interstitial oxygen just below the silicon-terminated (011) surface of PtSi, axes b < a < c, weakest-bound atom of a 5.1 O atoms/nm² adlayer (4 per cell), rest left on the surface, most stable site 2.37–4.73 Å below the surface by r²SCAN+rVV10 on rescaled rev-vdW-DF2 geometries (remark: the same calculation in rev-vdW-DF2 missed its lab check on pure metals; the layer reconstructs the surface, and other reconstructions may be lower; a host atom moved far off its site) → ΔE vs. O(ads) 3.10 eV
interstitial O beneath the Si-terminated C49-TiSi2(021) surface, axes a < c < b, the most weakly bound atom of an adsorbed layer of 4.9 O atoms/nm² (4 per cell), with the others left on the surface, most stable site up to 2.37 Å deep by rev-vdW-DF2 (remark: this method missed its lab check on pure metals; the real surface would probably be partly covered by its own adatoms) → ΔE vs. O(ads) 1.93 eV